Formula & System & Method & Remark & Infrared intensity per cell for polarization perpendicular to the surface [km/mol] \\
\hline
SiO2(101) (α-cristobalite, 4.9 single silanols/nm²) & band of the Si-O stretch of OH bonded to Si (mixed with the bend of OH bonded to Si; motion of the slab's own bonds; the lower in wavenumber of 2 such; one mode per cell) at the reacting site after the step Hf-O-H* + SiMe3(NMe2) → Hf-O-SiMe3* + HNMe2 (earlier: HfCl4 binds at O-H and loses Cl as HCl, then H2O replaces the grafted group's Cl with OH, releasing HCl (three times)), in-plane cell area of 1.6 nm² & r²SCAN+rVV10 & not checked against measurements; the product may have lower forms & 7.7 \\